With r²SCAN+rVV10, we obtain for Ti2TcOs (Fm-3m) a density of 10.95 g/cm³, an energy above competing phases of -14 meV/atom, a cohesive energy of 6.96 eV/atom and a states at Fermi level of 0.76 per eV per atom.

With r2SCAN, we obtain for Na3Sr3GaAs4 (P63mc) a density of 3.86 g/cm³, an energy above competing phases of -22 meV/atom and a cohesive energy of 3.09 eV/atom.

With r2SCAN, we obtain for Y6Bi17NiO36 (P1) a density of 7.65 g/cm³.

Calculations on BiInS3 (Pnma) with r²SCAN+rVV10 yield a density of 5.87 g/cm³, an energy above competing phases of 43 meV/atom and a cohesive energy of 3.44 eV/atom.